When the entrance-channel complex of the gas-phase SnCl$_2$ + HCOOH → Sn(HCOO)Cl + HCl protolysis (singlet state) is calculated with ωB97X-D3(BJ), the entropy at 298 K and 1 bar relative to the separated reactants is -156.4 J/(mol K) and the total Hirshfeld charge on the first reactant's atoms is -0.13 e.
We ran ωB97X-D3(BJ) on the reactant complex of the gas-phase reaction Si(CH3)3(N(CH3)2) + HOSiH2OSiH2OH → Si(CH3)3(OSiH2OSiH2OH) + HN(CH3)2 (singlet; path: proton relay through the neighboring OH; second reactant: a molecular model of a pair of neighbouring silanols; surface modeled: silica) and found that its entropy at 298 K and 1 bar relative to the separated reactants is -195.5 J/(mol K) and its total Hirshfeld charge on the first reactant's atoms is 0.17 e.
We ran ωB97X-D3(BJ) on the reactant complex (RC) for the ligand-exchange reaction RhCl3 + Al(C2H5)3 → Rh(C2H5)Cl2 + Al(C2H5)2Cl in the gas phase (singlet state) (remark: a ground state's spin is unsure) and found that its entropy at 298 K and 1 bar relative to the separated reactants is -206.7 J/(mol K).
When the reactant complex (RC) for the ligand-exchange reaction RhF$_6$ + AlH(CH$_3$)$_2$ → RhHF$_5$ + Al(CH$_3$)$_2$F in the gas phase (quartet spin state) is calculated with ωB97X-D3(BJ), the entropy at 298 K and 1 bar relative to the separated reactants is -137.4 J/(mol K), the F-Al distance (additional bond between the two reactants) is 1.91 Å, the F-Al Mayer bond order (additional bond between the two reactants) is 0.45, the total Hirshfeld charge on the first reactant's atoms is -0.20 e and the net spin population on the first reactant's atoms is 2.01.
When the product complex for the gas-phase abstraction reaction VOCl$_3$ + H → VOCl$_2$ + HCl (in the doublet electronic state) is calculated with ωB97X-D3(BJ), the entropy at 298 K and 1 bar relative to the separated reactants is -65.7 J/(mol K), the total Hirshfeld charge on the first reactant's atoms is -0.17 e and the net spin population on the first reactant's atoms is 0.99.
We ran ωB97X-D3(BJ) on the post-reaction complex of the ligand exchange ScBr3 + AlCl3 → ScBr2Cl + AlBrCl2 in the gas phase (singlet state) and found that its entropy at 298 K and 1 bar relative to the separated reactants is -162.9 J/(mol K), its Sc-Cl distance (additional bond between the two reactants) is 2.45 Å, its Sc-Cl Mayer bond order (additional bond between the two reactants) is 0.61 and its total Hirshfeld charge on the first reactant's atoms is -0.10 e.
When an intermediate in the gas-phase exchange of ligands between Ga(C$_2$H$_5$)$_3$ and AlH$_3$ to give GaH(C$_2$H$_5$)$_2$ and AlH$_2$(C$_2$H$_5$) (spin singlet, original and newly formed bonds coexisting) is calculated with ωB97X-D3(BJ), the entropy at 298 K and 1 bar relative to the separated reactants is -163.7 J/(mol K), the Ga-Al distance (additional bond between the two reactants) is 2.57 Å, the Ga-Al Mayer bond order (additional bond between the two reactants) is 0.28 and the total Hirshfeld charge on the first reactant's atoms is 0.11 e.
We ran ωB97X-D3(BJ) on the product complex of the gas-phase ligand exchange Al(CH3)3 + Si2H6 → AlH(CH3)2 + CH3SiH2SiH3 (singlet) and found that its entropy at 298 K and 1 bar relative to the separated reactants is -152.2 J/(mol K), its Al-Si distance (additional bond between the two reactants) is 2.98 Å, its Al-Si Mayer bond order (additional bond between the two reactants) is 0.15, its Al-H distance (additional bond between the two reactants) is 1.94 Å, its Al-H Mayer bond order (additional bond between the two reactants) is 0.20 and its total Hirshfeld charge on the first reactant's atoms is 0.01 e.
When the reactant complex of the gas-phase abstraction Ir(acac)(cod) + OH → Ir(cyclo[CH2CH2CHCHCH2CHCHCH])(acac) + H2O (doublet; acac: acetylacetonate, cod: 1,5-cyclooctadiene) is calculated with ωB97X-D3(BJ), the entropy at 298 K and 1 bar relative to the separated reactants is -141.4 J/(mol K), the Ir-O distance (additional bond between the two reactants) is 2.08 Å, the Ir-O Mayer bond order (additional bond between the two reactants) is 0.84, the total Hirshfeld charge on the first reactant's atoms is 0.28 e and the net spin population on the first reactant's atoms is 0.79.
When the entrance-channel complex of the gas-phase AlH(CH$_3$)$_2$ + N$_2$H$_4$ → Al(NH$_2$NH)(CH$_3$)$_2$ + H$_2$ protolysis (singlet state) is calculated with ωB97X-D3(BJ), the entropy at 298 K and 1 bar relative to the separated reactants is -160.9 J/(mol K) and the total Hirshfeld charge on the first reactant's atoms is -0.29 e.
We ran ωB97X-D3(BJ) on the reactant complex of the gas-phase oxidative addition MoCp2 + SiH2Cl2 → Mo(SiH2Cl)Cp2Cl (triplet state) and found that its entropy at 298 K and 1 bar relative to the separated reactants is -143.2 J/(mol K), its total Hirshfeld charge on the first reactant's atoms is -0.02 e and its net spin population on the first reactant's atoms is 1.98.
When the reactant complex of the gas-phase reaction Si(CH3)3(OCH3) + SiF(OSiH3)3 → SiF(CH3)3 + Si(OCH3)(OSiH3)3 (singlet; second reactant: a molecular model of a fluoride; surface modeled: silica) is calculated with ωB97X-D3(BJ), the entropy at 298 K and 1 bar relative to the separated reactants is -192.0 J/(mol K) and the total Hirshfeld charge on the first reactant's atoms is 0.07 e.
When the pre-reaction complex for MoO$_2$Br$_2$ + Si(OH)(OSiH$_3$)$_3$ → MoO(OSi(OSiH$_3$)$_3$)(OH)Br$_2$ in the gas phase (singlet; second reactant: a molecular model of a lone silanol; surface modeled: silica) is calculated with ωB97X-D3(BJ), the entropy at 298 K and 1 bar relative to the separated reactants is -201.0 J/(mol K) and the total Hirshfeld charge on the first reactant's atoms is -0.02 e.
When an intermediate of the gas-phase reaction Al(CH3CH(CH3)O)(CH3)2 + Si(NH2)4 → Al(CH3)2(NH2) + Si(NH2)3(OCH(CH3)2) (singlet, with both the old and the new bonds; second reactant: a molecular model of an amino group; surface modeled: silicon nitride) is calculated with ωB97X-D3(BJ), the entropy at 298 K and 1 bar relative to the separated reactants is -212.1 J/(mol K) and the total Hirshfeld charge on the first reactant's atoms is 0.01 e.
We ran ωB97X-D3(BJ) on the product complex (PC) for the ligand exchange Ir(CH$_2$CHCH$_2$)(CO)$_3$(g) + BH$_3$(g) → IrH(CO)$_3$(g) + BH$_2$CH$_2$CHCH$_2$(g) (singlet state) and found that its entropy at 298 K and 1 bar relative to the separated reactants is -150.4 J/(mol K), its C-B distance (additional bond between the two reactants) is 2.23 Å, its C-B Mayer bond order (additional bond between the two reactants) is 0.16 and its total Hirshfeld charge on the first reactant's atoms is 0.17 e.
We ran ωB97X-D3(BJ) on the product complex of the gas-phase silylation Cu(P(CH3)3)(acac) + SiH4 → Cu(P(CH3)3)(SiH3) + Hacac (singlet; Hacac: acetylacetone (enol), acac: acetylacetonate) and found that its entropy at 298 K and 1 bar relative to the separated reactants is -142.2 J/(mol K), its O-H distance (additional bond between the two reactants) is 1.60 Å, its O-H Mayer bond order (additional bond between the two reactants) is 0.16 and its total Hirshfeld charge on the first reactant's atoms is 0.28 e.